Simulation summary

r2SCAN meta-GGA run on Mn6ZrGe6(10-10) (space group P6/mmm), terminated by 2 Ge over 4 Mn and, on the other side, terminated by ZrMn2Ge2 over 2 Ge finished: mean surface energy = 1.49 J/m², mean tensile surface stress averaged over directions = 0.4 N/m
r2SCAN meta-GGA run on Ti4NiIr3 (space group I4/mmm), (101) surface, ending in Ni over Ti and, on the other side, ending in Ti over Ir, Ti, Ir, Ti and Ir finished: mean surface energy = 2.15 J/m², mean tensile surface stress averaged over directions = 3.6 N/m
r2SCAN meta-GGA run on SnRhZr(11-22) (space group P-62c), terminated by a half layer of Rh over Rh and Sn and, on the other side, terminated by a half layer of Rh over ZrRh finished: mean surface energy = 1.49 J/m², mean tensile surface stress averaged over directions = 2.0 N/m
r2SCAN meta-GGA run on Al2Hf5C3(0001) (space group R-3m), terminated by Hf over C and, on the other side, terminated by Al over Hf and C finished: mean surface energy = 2.07 J/m², mean tensile surface stress averaged over directions = 2.1 N/m
r2SCAN meta-GGA run on GaIr2Sc(100) (space group P4/mmm), terminated by IrGa over ScIr and, on the other side, terminated by ScIr over IrGa finished: mean surface energy = 2.22 J/m², mean tensile surface stress averaged over directions = 3.7 N/m
r2SCAN meta-GGA run on Al13La16(0001) (space group P-62m), terminated by 3 La over Al and, on the other side, terminated by La3Al2 over 3 La finished: mean surface energy = 0.91 J/m², mean tensile surface stress averaged over directions = 1.1 N/m
r2SCAN+rVV10 run on WSe2(0001) (space group P63mc), terminated by Se over W, Se and Se finished: mean surface energy = 0.19 J/m², cleavage energy = 24.1 meV/Å², mean tensile surface stress averaged over directions = 0.1 N/m
r2SCAN meta-GGA run on Co2Y3Ge3(001) (space group Cmcm), terminated by Y over Co and, on the other side, terminated by YGe over Y finished: mean surface energy = 1.24 J/m², mean tensile surface stress averaged over directions = 1.2 N/m